DFT results

Formula; Case; Method; Remark; Result
amorphous InZnO_x (In/Zn = 2/1); "O atom (bonded to 4 In; 3.98 Å from the defect) at an O vacancy (charge +2; the missing O was bonded to 3 In and 1 Zn; nearest metals Zn at 2.0 Å, In at 2.4 Å, In at 2.5 Å, In at 2.6 Å and In at 3.3 Å)"; HSE06 on r²SCAN geometries; "such values missed their lab check; a learned potential made the glass"; quadrupole coupling C_Q of ¹⁷O -2.01 MHz
amorphous GaZnO_x (Ga/Zn = 1/5); O atom (bonded to 1 Ga and 3 Zn at 1.88 to 2.15 Å), pristine structure from quench run 7; r²SCAN; "such values missed their lab check; a learned potential made the glass"; "quadrupole coupling C_Q of ¹⁷O -2.01 MHz; field-gradient asymmetry η 0.82"
amorphous In-Ga-Zn oxide (In:Ga:Zn = 1:2:1); "O atom (bonded to 2 In, 1 Ga and 1 Zn; 3.44 Å from the defect) at interstitial H (charge +1; as a hydroxyl; nearest metals Zn at 2.3 Å, In at 2.4 Å, Ga at 2.6 Å, In at 2.6 Å and Ga at 2.8 Å)"; HSE06 on r²SCAN geometries; "such values missed their lab check; a learned potential made the glass"; quadrupole coupling C_Q of ¹⁷O 1.25 MHz
amorphous InGaZnO_x (In/Ga/Zn molar ratio 1/3/2); O atom (bonded to 2 Ga and 1 Zn at 1.83 to 1.92 Å) (the lower in coupling of 2 such), pristine structure from quench run 8; HSE06 on r²SCAN geometries; "such values missed their lab check; a learned potential made the glass"; quadrupole coupling C_Q of ¹⁷O 5.67 MHz
amorphous InGaZnO_x (In/Ga/Zn molar ratio 3/1/1); "O atom (of a hydroxyl; neighbours In at 2.20 Å (which has 5 O), In at 2.22 Å (5 O), In at 2.40 Å (6 O); H at 1.003 Å; 1.0 Å from the defect) at interstitial H (charge +1; as a hydroxyl; nearest metals In at 2.6 Å, Ga at 2.7 Å, In at 2.7 Å, In at 2.8 Å and In at 2.8 Å)"; HSE06 on r²SCAN geometries; "such values missed their lab check; a learned potential made the glass; the sign means little, as η is near 1"; "quadrupole coupling C_Q of ¹⁷O 3.28 MHz; field-gradient asymmetry η 0.99"
amorphous InGaO_x (In/Ga = 1/2); "O atom (bonded to 1 In and 2 Ga; 2.55 Å from the defect) at interstitial H (charge +1; as a hydroxyl; nearest metals Ga at 2.2 Å, Ga at 2.4 Å, Ga at 2.7 Å, Ga at 2.7 Å and Ga at 2.8 Å)"; LAK on r²SCAN geometries; "such values missed their lab check; a learned potential made the glass; includes a lasting rearrangement of the glass"; quadrupole coupling C_Q of ¹⁷O 4.90 MHz
amorphous InGaZnO_x (In/Ga/Zn molar ratio 1/4/1); "O atom (bonded to 2 In and 1 Ga; to 2 In and 2 Ga without the defect; 3.56 Å from the defect) at an O vacancy holding two H (charge +2; as one H on metal and a hydroxyl; the missing O was bonded to 3 Ga; nearest metals Ga at 1.5 Å, Zn at 2.9 Å, Ga at 3.0 Å, Ga at 3.0 Å and Ga at 3.0 Å)"; LAK on r²SCAN geometries; "such values missed their lab check; a learned potential made the glass; includes a lasting rearrangement of the glass"; quadrupole coupling C_Q of ¹⁷O 4.65 MHz
amorphous InGaZnO_x (In/Ga/Zn molar ratio 2/3/1); "O atom (bonded to 2 In and 2 Ga; 3.45 Å from the defect) at interstitial H (charge +1; as a hydroxyl; nearest metals Ga at 2.5 Å, In at 2.6 Å, Ga at 2.7 Å, In at 2.9 Å and Ga at 2.9 Å)"; LAK on r²SCAN geometries; "such values missed their lab check; a learned potential made the glass"; quadrupole coupling C_Q of ¹⁷O 2.25 MHz
amorphous In-Ga-Zn oxide (In:Ga:Zn = 2:1:3); "O atom (bonded to 1 Ga and 3 Zn; 3.04 Å from the defect) at an O vacancy (charge 0; the missing O was bonded to 1 In and 2 Zn; nearest metals Zn at 1.2 Å, In at 1.8 Å, Zn at 2.5 Å, Zn at 3.3 Å and Zn at 3.3 Å)"; LAK on r²SCAN geometries; "such values missed their lab check; a learned potential made the glass"; quadrupole coupling C_Q of ¹⁷O -2.61 MHz
amorphous InZnO_x (In/Zn = 1/5); O atom (bonded to 4 Zn at 1.88 to 2.03 Å), pristine structure from quench run 4; r²SCAN; "such values missed their lab check; a learned potential made the glass"; "quadrupole coupling C_Q of ¹⁷O -1.51 MHz; field-gradient asymmetry η 0.71"
am-Ga₂O₃; "O atom (bonded to 3 Ga; 2.65 Å from the defect) at an O vacancy holding two H (charge 0; as two H on metals; the missing O was bonded to 3 Ga; nearest metals Ga at 1.9 Å, Ga at 2.2 Å, Ga at 2.6 Å, Ga at 2.7 Å and Ga at 2.9 Å)"; r²SCAN; "such values missed their lab check; a learned potential made the glass"; "quadrupole coupling C_Q of ¹⁷O 4.57 MHz; field-gradient asymmetry η 0.20"
amorphous InGaZnO_x (In/Ga/Zn molar ratio 3/1/2); "O atom (bonded to 2 In and 2 Zn; 2.48 Å from the defect) at interstitial H (charge +1; as a hydroxyl; nearest metals In at 2.5 Å, Ga at 2.5 Å, In at 2.6 Å, In at 2.7 Å and Zn at 2.8 Å)"; HSE06 on r²SCAN geometries; "such values missed their lab check; a learned potential made the glass"; quadrupole coupling C_Q of ¹⁷O 1.69 MHz
amorphous InZnO_x (In/Zn = 5/1); "O atom (bonded to 4 In; 2.93 Å from the defect) at an O vacancy holding one H (charge +1; as H on metal; the missing O was bonded to 3 In; nearest metals In at 2.1 Å, In at 2.3 Å, In at 2.4 Å, Zn at 3.1 Å and In at 3.8 Å)"; LAK on r²SCAN geometries; "such values missed their lab check; a learned potential made the glass"; quadrupole coupling C_Q of ¹⁷O 3.18 MHz
amorphous GaZnO_x (Ga/Zn = 1/2); "O atom (bonded to 2 Ga and 2 Zn; 3.65 Å from the defect) at interstitial H (charge -1; as a hydroxyl; nearest metals Zn at 2.4 Å, Zn at 2.4 Å, Zn at 2.4 Å, Zn at 2.7 Å and Ga at 2.9 Å)"; r²SCAN; "such values missed their lab check; a learned potential made the glass; it may ionize in a larger cell; metals trap two of the electrons, and in HSE06 such forms are almost never as stable as charge +1; includes a lasting rearrangement of the glass"; "quadrupole coupling C_Q of ¹⁷O 2.74 MHz; field-gradient asymmetry η 0.15"
amorphous InGaO_x (In/Ga = 1/5); "O atom (bonded to 3 Ga; 3.31 Å from the defect) at an O vacancy (charge 0; the missing O was bonded to 1 In and 2 Ga; nearest metals Ga at 1.4 Å, In at 1.7 Å, Ga at 2.6 Å, Ga at 3.5 Å and Ga at 3.5 Å)"; HSE06 on r²SCAN geometries; "such values missed their lab check; a learned potential made the glass; includes a lasting rearrangement of the glass"; quadrupole coupling C_Q of ¹⁷O 5.28 MHz
amorphous InZnO_x (In/Zn = 1/3); "O atom (bonded to 4 Zn; 3.05 Å from the defect) at interstitial H (charge +1; as a hydroxyl; nearest metals Zn at 2.3 Å, Zn at 2.5 Å, In at 2.6 Å, In at 2.9 Å and Zn at 2.9 Å)"; LAK on r²SCAN geometries; "such values missed their lab check; a learned potential made the glass; includes a lasting rearrangement of the glass"; quadrupole coupling C_Q of ¹⁷O 1.50 MHz
amorphous GaZnO_x (Ga/Zn = 5/1); "O atom (bonded to 2 Ga and 2 Zn; 3.52 Å from the defect) at interstitial H (charge -1; as a hydroxyl; nearest metals Ga at 2.4 Å, Ga at 2.5 Å, Ga at 2.6 Å, Ga at 2.6 Å and Ga at 2.9 Å)"; LAK on r²SCAN geometries; "such values missed their lab check; a learned potential made the glass; metals trap two of the electrons; includes a lasting rearrangement of the glass"; quadrupole coupling C_Q of ¹⁷O 2.51 MHz
a-InGaZnO₄ (cooling rate 270 K/ps); "O atom (bonded to 1 In and 3 Ga; 2.51 Å from the defect) at an O vacancy with one H 2.7 Å away (charge -1; as H on metal; the missing O was bonded to 1 In, 1 Ga and 1 Zn; the metals nearest to the vacant site are In at 1.3 Å, Ga at 1.6 Å, Zn at 2.7 Å, In at 3.1 Å and Ga at 3.4 Å)"; LAK on r²SCAN geometries; "such values missed their lab check; a learned potential made the glass; metals trap two of the electrons, and in HSE06 such forms are almost never as stable as charge +1"; quadrupole coupling C_Q of ¹⁷O -2.26 MHz
amorphous InGaZnO_x (In/Ga/Zn molar ratio 4/1/1); O atom (bonded to 3 In and 1 Zn at 2.05 to 2.25 Å), pristine structure from quench run 6; r²SCAN; "such values missed their lab check; a learned potential made the glass"; "quadrupole coupling C_Q of ¹⁷O 3.10 MHz; field-gradient asymmetry η 0.17"
amorphous In-Ga oxide (In:Ga = 1:1); O atom (bonded to 2 In and 2 Ga at 1.82 to 2.20 Å), defect-free, quenched sample 8; r²SCAN; "such values missed their lab check; a learned potential made the glass"; "quadrupole coupling C_Q of ¹⁷O -2.11 MHz; field-gradient asymmetry η 0.88"
amorphous InGaZnO_x (In/Ga/Zn molar ratio 1/1/2); "O atom (bonded to 2 In and 2 Zn; 3.26 Å from the defect) at interstitial H (charge +1; as a hydroxyl; nearest metals Zn at 2.5 Å, Zn at 2.5 Å, In at 2.7 Å, In at 2.7 Å and In at 2.7 Å)"; LAK on r²SCAN geometries; "such values missed their lab check; a learned potential made the glass; includes a lasting rearrangement of the glass"; quadrupole coupling C_Q of ¹⁷O 2.37 MHz
amorphous In-Ga-Zn oxide (In:Ga:Zn = 5:1:6); "O atom (bonded to 1 In and 3 Zn; 3.98 Å from the defect) at an O vacancy holding two H (charge +2; as one H on metal and a hydroxyl; the missing O was bonded to 1 In and 2 Zn; nearest metals Zn at 1.9 Å, Zn at 2.0 Å, In at 2.2 Å, Zn at 2.7 Å and Zn at 3.1 Å)"; r²SCAN; "such values missed their lab check; a learned potential made the glass"; "quadrupole coupling C_Q of ¹⁷O -1.54 MHz; field-gradient asymmetry η 0.62"
amorphous In-Ga-Zn oxide (In:Ga:Zn = 3:2:1); "O atom (bonded to 2 In and 1 Ga; 3.08 Å from the defect) at interstitial H (charge +1; as a hydroxyl; nearest metals Ga at 2.4 Å, In at 2.5 Å, In at 2.8 Å, In at 2.9 Å and In at 3.0 Å)"; HSE06 on r²SCAN geometries; "such values missed their lab check; a learned potential made the glass"; quadrupole coupling C_Q of ¹⁷O 5.59 MHz
amorphous InGaZnO_x (In/Ga/Zn molar ratio 1/3/6); "O atom (bonded to 1 In, 1 Ga and 2 Zn; 3.19 Å from the defect) at an O vacancy (charge +2; the missing O was bonded to 3 In and 1 Zn; nearest metals Zn at 2.4 Å, In at 2.4 Å, In at 2.5 Å, In at 2.7 Å and In at 2.9 Å)"; r²SCAN; "such values missed their lab check; a learned potential made the glass; includes a lasting rearrangement of the glass"; "quadrupole coupling C_Q of ¹⁷O -1.34 MHz; field-gradient asymmetry η 0.57"